CsBrF2 in R-3m by r2SCAN+D3(BJ) → cell volume per atom 23.0 Å³ per atom